Simulation summary

The (001) surface of TiTaO4 in P2/c (7.5 Å film) was studied in optB88-vdW, where its electronic density of states near the Fermi level (within about 0.2 eV) equals 0.523 states/eV per atom, its DOS spin polarization near EF equals 71.40 % and its largest atomic spin magnetic moment equals 0.814 μB.
Within DFT-PBEsol, the MgY6Ru5 (001) surface in Immm (7.2 Å slab) is found to have an electronic density of states near the Fermi level (within about 0.2 eV) of 1.033 states/eV per atom.
Nb3Cr in Fm-3m was studied in DFT-PBEsol, where its electronic density of states near the Fermi level (within about 0.2 eV) equals 1.230 states/eV per atom and its ⟨vF⟩ equals 4.923 10⁵ m/s.
the CoCu4 (10-11) surface in R-3m (8.6 Å slab) was studied in DFT-PBEsol, where its electronic density of states near the Fermi level (within about 0.2 eV) equals 0.614 states/eV per atom, its DOS spin polarization near EF equals -45.76 % and its largest atomic spin magnetic moment equals 1.636 μB.
TaW2MoN4 in P-6m2 was studied in AM05, where its electronic density of states near the Fermi level (within about 0.2 eV) equals 0.339 states/eV per atom.
Within DFT (r2SCAN), a (110) thin film of CeC2 (ca. 10 Å thick, outermost cerium exchanged for lanthanum) is found to have an electronic density of states near the Fermi level (within about 0.2 eV) of 0.800 states/eV per atom.
the HfTaGaC (11-20) surface in P-3m1 (7.9 Å slab) was studied in HSE12s, where its electronic density of states near the Fermi level (within about 0.2 eV) equals 0.400 states/eV per atom.
Within DFT (r2SCAN), the NiTe (11-20) surface in R3m (20.7 Å slab) is found to have an electronic density of states near the Fermi level (within about 0.2 eV) of 0.511 states/eV per atom.
the MgHf4InN2 (11-20) surface in P-6m2 (4.8 Å slab) was studied in hybrid DFT (HSE06), where its electronic density of states near the Fermi level (within about 0.2 eV) equals 0.595 states/eV per atom.
Within hybrid DFT (HSE06), Ti4RuAg in P4/mmm is found to have an electronic density of states near the Fermi level (within about 0.2 eV) of 0.394 states/eV per atom.
the ordered Hf0.5Zr0.5N (100) surface in Pmmn (14.1 Å slab) was studied in rMS-RPBEl, where its electronic density of states near the Fermi level (within about 0.2 eV) equals 0.394 states/eV per atom.
The (11-20) surface of IrCo2Ni in P-6m2 (5.2 Å film) was studied in DFT (LDA), where its electronic density of states near the Fermi level (within about 0.2 eV) equals 1.766 states/eV per atom, its DOS spin polarization near EF equals -39.69 % and its largest atomic spin magnetic moment equals 1.901 μB.
A (100) film of YZrGe (about 8 Å thick (on the ordered crystal's own axes), with La for the outermost Y) was studied in WC, where its electronic density of states near the Fermi level (within about 0.2 eV) equals 0.991 states/eV per atom.
The (11-20) surface of Ba2Pd6GaAl in R-3 (13.3 Å film) was studied in DFT (r2SCAN), where its electronic density of states near the Fermi level (within about 0.2 eV) equals 0.394 states/eV per atom.
The (11-20) surface of NbAuAl in P-6m2 (8.7 Å film) was studied in hybrid DFT (HSE06), where its electronic density of states near the Fermi level (within about 0.2 eV) equals 0.333 states/eV per atom.
Nb2GaN in P63/mmc was studied in DFT (r2SCAN), where its electronic density of states near the Fermi level (within about 0.2 eV) equals 0.389 states/eV per atom.
Within hybrid DFT (HSE06), the RhPd5 (101) surface in P4/mmm (8.0 Å slab) is found to have an electronic density of states near the Fermi level (within about 0.2 eV) of 1.025 states/eV per atom.
The (110) surface of MgSc3Ru2 in P4/mmm (6.8 Å film) was studied in optPBE-vdW, where its electronic density of states near the Fermi level (within about 0.2 eV) equals 0.958 states/eV per atom.
A sheet of InSbTe3 in P2/m (1 layer) was studied in r2SCAN+D3(BJ) (remark: doubtful: the k-mesh, or the interpolation on it, may be too coarse), where its electronic density of states near the Fermi level (within about 0.2 eV) equals 0.408 states/eV per atom.
Within DFT (LDA), PdNi4 in C2/m is found to have an electronic density of states near the Fermi level (within about 0.2 eV) of 1.709 states/eV per atom, a DOS spin polarization near EF of -79.90 % and a largest atomic spin magnetic moment of 0.657 μB.
Within DFT-PBEsol, the Sc5AsTe5 (100) surface in C2/m (6.0 Å slab) is found to have an electronic density of states near the Fermi level (within about 0.2 eV) of 0.727 states/eV per atom.
A (111) thin film of Ir6Al2B (~9 Å thick, indexed on the ordered crystal's axes, outermost Al replaced by Cd) was studied in DFT (r2SCAN), where its electronic density of states near the Fermi level (within about 0.2 eV) equals 0.763 states/eV per atom.
Within hybrid DFT (HSE06), the MgHfSn2 (10-10) surface in R-3m (5.7 Å slab) (remark: doubtful) is found to have an electronic density of states near the Fermi level (within about 0.2 eV) of 0.421 states/eV per atom.
Within DFT (LDA), VMo4 in C2/m is found to have an electronic density of states near the Fermi level (within about 0.2 eV) of 0.551 states/eV per atom.
The (100) surface of ScRu2P2 in I4/mmm (6.0 Å film) was studied in optB86b-vdW, where its electronic density of states near the Fermi level (within about 0.2 eV) equals 0.656 states/eV per atom.
A (110) thin film of NbPt2 (~10 Å thick) was studied in hybrid DFT (HSE06), where its electronic density of states near the Fermi level (within about 0.2 eV) equals 0.420 states/eV per atom.
SrGa5 in P6/mmm was studied in r2SCAN+SOC, where its electronic density of states near the Fermi level (within about 0.2 eV) equals 0.402 states/eV per atom.
Within optPBE-vdW, the La2RuIr3 (10-10) surface in P63/mmc (14.1 Å slab) is found to have an electronic density of states near the Fermi level (within about 0.2 eV) of 0.904 states/eV per atom.
Within hybrid DFT (HSE06), a (001) thin film of RuNiSi (slab thickness of about 10 Å, surface indexed in the ordered cell) is found to have an electronic density of states near the Fermi level (within about 0.2 eV) of 0.446 states/eV per atom.
Within HISS, the BaCuSnSb (100) surface in Cmcm (11.8 Å slab) is found to have an electronic density of states near the Fermi level (within about 0.2 eV) of 0.419 states/eV per atom.
Within r2SCAN+SOC, the (110) surface of La4YCu5 in P4/mmm (7.5 Å film) is found to have an electronic density of states near the Fermi level (within about 0.2 eV) of 0.876 states/eV per atom.
The (11-20) surface of YInSn in P3m1 (6.9 Å film) was studied in DFT (r2SCAN), where its electronic density of states near the Fermi level (within about 0.2 eV) equals 0.658 states/eV per atom.